Simulation summary

## CdTe (F-43m) with Br replacing 3.12% of the Te atoms (4.5×10²⁰ cm⁻³), periodic doping, neutral charge state, lattice vectors held at pristine r2SCAN+rVV10 values, SOC off
r2SCAN results
remark: not checked against measurements
electron–dopant scattering potential (rms matrix element × cell volume) for states 0.48 Å⁻¹ apart and 1.21 eV from the band edge: 81 eV Å³

## Hf atom at the Cu/Ta2N coincidence interface with Cu(111) parallel to Ta-terminated trigonal Ta2N(0001), solute coverage 1 atom per 0.72 nm², 13:9 coincidence cell, 13.9° rotation, Ta2N strained -1.2% and -1.2%
r2SCAN results
remark: not checked against measurements; an idealized interface, with no sites tried inside the Ta2N; the conductor would break within itself first
free-surface segregation energy of a solute from a substitutional site in bulk Cu to the Ta2N fracture surface (negative if bound): 0.14 eV

## 4H-CSi, titanium–phosphorus defect pair (TiSi–PC), 4H polytype, charge 0, spin 1/2, on the quasi-cubic site of C and the quasi-cubic site of Si, about Cs symmetry, nucleus: P with 3 Si at 2.15 to 2.16 Å and 1 Ti at 2.36 Å, part of the defect, 2.36 Å from the atom with the most spin
PBEsol on HSE06 geometries results
remark: not fully relaxed; the isotropic part lacks core polarization; in a test radical the isotropic part was over 25% off the all-electron value
isotropic ³¹P hyperfine coupling constant: -46.1 MHz
b(³¹P) (A∥ = a + 2b): 0.19 MHz

## Ti(CH3)Cl2–Cl bond-breaking step Ti(CH3)Cl3* → Ti(CH3)Cl2* + Cl* on Al-terminated Al3Ti(110) with 3.6 CH3CH(CH2)CH3 nm⁻² preadsorbed, slab area 1.4 × 10⁻¹⁴ cm² per cell
rev-vdW-DF2 results
remark: the barrier may be too high, as the path starts above the reactants' lowest state; DFT didn't follow the whole path
d_TS(Ti-Cl), breaking bond: 2.30 angstrom
TS imaginary mode frequency with a frozen slab (absolute value): 8 1/cm
ΔZPE‡ (forward): -0.01 eV

## SiO2(101) (α-cristobalite, 4.9 single silanols/nm²), band of the rock of CH3 bonded to C (mixed with the Si-O stretch of O bonded to Al and Si; the 2nd highest in wavenumber of 5 such; 3 modes per cell) at the reacting site after the step O-SiMe3* + [AlMe2(OiPr)]2 → O-Al2Me3(OiPr)2* + SiMe4 (earlier: SiMe3(NMe2) binds at O-H and loses NMe2 as HNMe2), computational cell 1.6 nm² in area
rev-vdW-DF2 results
remark: not checked against measurements; the product may have lower forms
IR intensity per cell from the dynamic dipole normal to the surface: 230 km/mol

## C in Fd-3m, sulfur–beryllium defect pair (SC–BeC), charge -1, spin 1/2, about Cs symmetry, nucleus: C with 3 C at 1.50 to 1.54 Å and 1 S at 1.78 Å, 1.78 Å from the atom with the most spin
DD-PBE0 on HSE06 geometries results
carbon-13 contact hyperfine coupling: 157 MHz
dipolar part of the ¹³C hyperfine interaction, (A∥ − A_iso)/2: 9.02 MHz
Voronoi spin population of the atom: 0.090 electrons

## amorphous In-Zn oxide (In:Zn = 1:3), In atom (bonded to 5 O; to 6 O without the defect; 2.17 Å from the defect) at an O vacancy holding one H (charge -1; as H on metal; the missing O was bonded to 1 In and 3 Zn; nearest metals Zn at 1.5 Å, Zn at 1.9 Å, In at 2.2 Å, Zn at 2.7 Å and Zn at 2.9 Å)
r2SCAN results
remark: not checked against measurements; a learned potential made the glass; it may ionize in a larger cell; metals trap two of the electrons, and in HSE06 such forms are almost never as stable as charge +1; without the cell's charged background, about 0.2 eV higher per unit of positive charge; with the core hole its sign may differ
initial-state In 1s core-level shift (CLS) from the mean In binding energy in the defect-free film: -0.01 eV
initial-state In 1s core-level binding energy shift relative to the same atom in the defect-free structure: 0.36 eV

## wurtzite GaN, magnesium–fluorine defect pair (MgGa–FN), charge 0, spin 1/2, about C1 symmetry, nucleus: F with 1 Mg at 1.99 Å and 2 Ga at 2.02 to 2.03 Å, part of the defect, 2.69 Å from the atom with the most spin
PBEsol on HSE06 geometries results
remark: this charge is never the stable one
Voronoi spin population of the atom: 0.118 electrons

## [CdBr(H2O)5]+ in water, distorted octahedral coordination, spin singlet
ωB97M-V/SMD//B3LYP-D4 with no outer waters results
Cd–Br Wiberg BO: 0.30
Cd–OH2 Wiberg bond index: 0.09

## rutile GeO2 in P42/mnm, silicon–aluminum defect pair (SiGe–AlGe), energetically preferred configuration in each charge state
DD-r2SCAN results
remark: the supercell may bias an open shell's anisotropy; not checked against measurements
lowest principal value of the force dipole tensor at defect charge q = 0 (positive when it dilates the crystal): -9.4 eV
second-largest principal component of the elastic dipole tensor for charge state 0 (positive if the defect expands the lattice): -7.2 eV
largest principal value of the elastic dipole tensor in charge state 0 (positive for lattice expansion): -2.8 eV

## monoclinic O2Zr in P21/c, vacancy–tantalum defect pair (VZr–TaZr), energetically preferred configuration in each charge state
r2SCAN results
remark: not checked against measurements
lowest principal elastic dipole moment at charge -3 and E_F = E_v (positive sign: defect expands the lattice): -2.6 eV
elastic dipole tensor, middle principal component, q = -3, E_F at VBM, positive if the defect expands the lattice: -0.8 eV
elastic dipole tensor, max. principal value (q = -3, E_F at VBM, > 0 for expansion): 12.1 eV

## vanadium-doped 2H-MoTe2 (P63/mmc) at a doping level of 5.4×10²⁰ atoms/cm³ (4.17% Mo-site substitution), layered bulk, periodic dopants (q = 0), undoped r2SCAN+rVV10 cell, w/o SOC
TASK on r2SCAN+rVV10 geometries results
remark: the same calculation in HSE06 missed its lab check; the mass is rough, as the band is strongly mixed; the sampled k-points may miss some valleys
hole optical effective mass: 1.42 m₀
intraband plasma frequency: 0.724 eV

## B1 MgO, vacancy–titanium defect pair (VMg–TiMg), charge +1, spin 1/2, about Cs symmetry, nucleus: O with 6 Mg at 2.08 to 2.14 Å, 2.93 Å from the atom with the most spin
r2SCAN on HSE06 geometries results
remark: HSE06, which gave the structure, may spread the hole too far; in a test radical the isotropic part was over 25% off the all-electron value
isotropic hyperfine parameter a for ¹⁷O: -5.10 MHz
¹⁷O anisotropic HFCC A_aniso (A∥ = A_iso + 2A_aniso): -7.50 MHz

## otherwise adsorbate-free Ge(001)-(2×1), reaction PH* → P* + H* (decomposition of an adsorbed fragment; the group's H moves to a surface Ge atom that is two bonds from its site) bridging the two atoms of one dimer (Ge and Ge), slab model with a 2.56 nm² lateral cell
RPBE//r2SCAN+rVV10 results
remark: not checked against measurements; other bonds change too; the surface rearranged as it relaxed
energy of the products relative to the reactants: 0.60 eV

## Mg₁ on bare wurtzite ZnO(10-10)
rev-vdW-DF2 results
remark: the same calculation in r2SCAN+rVV10 missed its lab check on barriers; the adatom is metastable, as it's lower once it enters or rearranges the surface
lowest hopping diffusion barrier: 0.278 eV
ΔE_hop, second easiest direction: 1.330 eV

## C-type O3Y2, calcium substituting for yttrium (CaY), charge 0, spin 1/2, on the Y site with 6 O at a mean 2.28 Å, about C1 symmetry, nucleus: Y with 6 O at 2.17 to 2.53 Å, 2.53 Å from the atom with the most spin
HSE06 results
remark: a lower, rearranged state exists; the isotropic part lacks core polarization
⁸⁹Y isotropic hyperfine coupling constant: 8.42 MHz
anisotropic ⁸⁹Y hyperfine parameter b (A∥ = a + 2b): -1.98 MHz

## β-Si3N4(0001) slab with 6.0 NH2 and 6.0 NH surface sites per nm², reaction N-H* + Si2H6 → N-SiH2(SiH3)* + H2 (first ligand exchange), simulation box cross-sectional area: 1.50 nm2
r2SCAN+rVV10 results
remark: not checked against measurements
energy of adsorption of the unreacted species (exothermic taken as negative): -0.35 eV
ΔE from infinitely separated reactants to infinitely separated products: -0.63 eV
reaction energy ΔE from non-interacting reactants to adsorbed products, desorption not included: -0.68 eV
desorption energy E_des of the gaseous product: 0.05 eV

## splitting of the Si-H bond of the SiGe model compound SiH(GeH3)(OH)-H by the F⁻ anion in water, associative attack at 1 molar etchant, with 3 more water molecules included explicitly
DLPNO-CCSD(T)/CBS//B3LYP-D4 plus ωB97M-V/SMD solvation results
remark: this method missed its lab check; no saddle was found, so a constrained structure stands in for it
Gibbs free energy of the first transition state (Si-F bond formation) relative to the separated reactants at 25 °C: 51.9 kJ/mol
ΔG‡(TS2) with respect to the separated reactants for Si–H bond scission at 25 °C: 93.4 kJ/mol

## F_O in amorphous Ga-Zn oxide (Ga:Zn = 5:1), O site, d(Ga–O) = 1.79, 1.88, 1.91 Å in the defect-free cell, E_F = E_CBM, chemical potentials from ½F2 and ½O2
HISS results
remark: a learned potential made the glass; not checked against measurements; one site in one model; it settled at another place or with other bonds
energy required to form the defect in charge state +1: 0.86 eV

## Co impurity in the Σ = 7 (0001) twist grain boundary of hcp ruthenium, substituted for Ru, areal solute concentration 0.75 atoms/nm²
r2SCAN results
remark: the functionals differ on the solute's moment
moment on the Co solute atom: 1.78 μ_B

## amorphous Si2N2O with 1.7 NH2, 3.4 OH and 3.4 NH per nm², etch step (*O)Si(OH)3 + H2O(g) + H2O(g) → *OH + H2O(g) + Si(OH)4(g) (H2O breaking the last Si-O back bond, with a second H2O as the proton's relay; once the site has reacted with 2 H2O), at the Si that starts bonded to O at 1.62, O at 1.62, O at 1.63 and O at 1.63 Å, whose 1.62 Å bond breaks, 1.18 nm² cell
HSE06-D3(BJ)//r2SCAN+rVV10 results
remark: r2SCAN+rVV10 missed its lab check on barriers; a higher saddle may lie on the way; its edge-sharing tetrahedra may be unusually reactive; one patch of a glass that a learned potential made; one site of one small amorphous model; the surface is metastable, as it has a lower form
E_a (from the adsorbed state): 1.07 eV
saddle-point energy relative to the separated-reactant asymptote: -0.07 eV
E_a,rev (from adsorbed products): 0.66 eV
overall energy barrier (largest increase from any state to a subsequent one, including desorption): 2.06 eV

## wurtzite AlN, titanium–gallium defect pair (TiAl–GaAl), charge 0, spin 1/2, about C1 symmetry, nucleus: Al with 4 N at 1.86 to 1.90 Å, 3.17 Å from the atom with the most spin
HSE06 results
²⁷Al C_Q: 1.92 MHz
asymmetry parameter η: 0.54
Voronoi spin population of the atom: 0.004 electrons
integrated s spin density inside the atomic PAW sphere: 0.002 electrons
p contribution to the site's PAW-sphere spin magnetisation: 0.002 electrons

## In-Ga-O in the amorphous phase (In:Ga at. ratio 1:2), O atom (bonded to 1 In and 2 Ga; 3.64 Å from the defect) at interstitial H (charge +1; as a hydroxyl; nearest metals Ga at 2.4 Å, In at 2.6 Å, Ga at 3.1 Å, Ga at 3.2 Å and In at 3.2 Å)
LAK on r2SCAN geometries results
remark: such values missed their lab check; a learned potential made the glass; includes a lasting rearrangement of the glass
oxygen-17 quadrupolar coupling C_Q: 4.61 MHz

## reaction MoO2Cl2(g) + 4 CH3OH(g) → Mo(s) + 4 CO(g) + 5 H2(g) + 2 HCl(g) + 2 H2O(g)
RPBE//rev-vdW-DF2 results
remark: this method missed its lab check, putting depositions too far uphill
electronic contribution to the reaction energy: 6.47 eV
reaction Gibbs energy at 200 °C with all gaseous species at partial pressures of 1 bar: 0.19 eV
reaction Gibbs energy at 300 °C with all gaseous species at partial pressures of 1 bar: -0.83 eV
reaction Gibbs energy at 400 °C with all gaseous species at partial pressures of 1 bar: -1.85 eV

## Ge-centred dangling bond with Si₂Ge back-bonds near the SiO2/Si0.5Ge0.5(001) interface with Si0.5Ge0.5 at its own relaxed lattice constant, 0.5 Å into the Si0.5Ge0.5 from interface 2, total charge 0, reaction: Ge-H + HCl → Ge-Cl + H2
HISS results
remark: one path at one site in one model; the start differs between HSE06 and r2SCAN; not checked against measurements
initial-state energy relative to the isolated neutral passivated site and gas-phase HCl: 0.40 eV

## p(2×2)-reconstructed clean Si(100) with buckled dimers, one impact of a neutral 25 eV Ar atom, incident at 75° from the normal, on a line that passes 1.56 Å from Si at the top and 1.55 Å from Si 0.7 Å below the top, slab at 0 K
r2SCAN molecular dynamics results
remark: not checked against measurements; one trajectory, not a mean
final translational energy E_f of scattered Ar: 20.07 eV
Ar energy retention on reflection: 80.3 %
final polar angle of the scattered Ar atom relative to the surface normal: 74 deg
total scattering angle of reflected Ar with respect to the incident beam direction: 33 deg

## ZnTe (F-43m) with 6.25% of the Zn atoms replaced by Cu (1.1×10²¹ cm⁻³), periodic doping, neutral charge state, lattice vectors held at pristine r2SCAN+rVV10 values, SOC off
r2SCAN results
remark: the same calculation in HSE06 missed its lab check
shift of the absorption edge to higher energy: 0.271 eV

## K on Ta's site in amorphous Ta50N32O18, mean over sites
r2SCAN results
remark: not checked against measurements; a learned potential made the glass; only 1 site gave a value; sites were chosen for an easy hop of the host's atom
E_m (hop into adjacent Ta vacancy): 0.18 eV

## In3AlAs4 in P-43m, Au on Al's site, an ordered alloy
HSE06 results
remark: a charge may not be stable
lowest stable defect charge state: -2 e

## polar orthorhombic (Pca21) HfO2 with K on 6.25% of the cation sites and compensating vacancies on 4.69% of the O sites, no applied stress, random alloy modelled by one Hf30K2O61 SQS, single-domain, axis convention: 1 the longest axis, 3 parallel to P on the fluorite-referenced branch
LDA results
remark: not checked against measurements; the polar phase is strongly distorted
piezoelectric charge constant d33: -2.4 pm/V
piezoelectric charge constant d31: 0.3 pm/V
piezoelectric charge constant d32: -2.4 pm/V
piezoelectric charge constant d15: 0.7 pm/V
piezoelectric charge constant d24: 7.6 pm/V
effective d33,f of a film clamped by its substrate, along c: -3.12 pm/V

## ZB AsGa, gallium–gallium defect pair (GaAs–GaAs), charge 0, spin 1, about Cs symmetry, nucleus: As with 4 Ga at 2.44 to 2.46 Å, 4.11 Å from the atom with the most spin, mean of 2 alike
HSE06 results
remark: the ground state is unsure; the isotropic part lacks core polarization; in a test radical the isotropic part was over 25% off the all-electron value
⁷⁵As isotropic hyperfine coupling constant a_iso: 15.0 MHz
⁷⁵As dipolar hyperfine coupling A_dip (A∥ = A_iso + 2A_dip): 7.42 MHz

## GaN, layered hexagonal, buckling suppressed by constraint, cation-site dopants Ca (16.7%) and Zr (16.7%), on a wurtzite-phase (0001) template at -2% epitaxial strain, single quasirandom Ga32Ca8Zr8N48 supercell
LDA results
remark: not checked against measurements
cell length a: 3.259 angstrom
c-axis lattice constant: 5.324 angstrom